DFT results

HISS run on Al2=O• dangling bond near the a-Al2O3/1L MoS2 interface, distance from interface 1 into the amorphous Al2O3: 1.3 Å (remark: one site in one model; a metastable level in HSE06; the defect moves or rebonds away from this site; includes a wider rearrangement of the stack; its depth differs with its charge; the same calculation in HSE06 missed its lab check) finished: transition level above valence band of monolayer MoS2 (+1/0) = 0.92 eV
HISS run on an O dangling bond (backed by one Si) near the interface of amorphous SiO2 on monolayer MoS2, 1.1 Å into the amorphous SiO2 from interface 1 (remark: one site in one model; a metastable level in HSE06; includes a wider rearrangement of the stack; the defect moves or rebonds away from this site; the same calculation in HSE06 missed its lab check) finished: transition level above valence band of monolayer MoS2 (+1/0) = 0.50 eV
TASK run on an S vacancy with added 2 F near the interface of amorphous HfO2 on monolayer MoS2, 1.5 Å into the monolayer MoS2 from interface 1 (remark: one site in one model; one charge is only metastable; includes a wider rearrangement of the stack; the same calculation in HSE06 missed its lab check) finished: transition level above valence band of monolayer MoS2 (+1/0) = -1.25 eV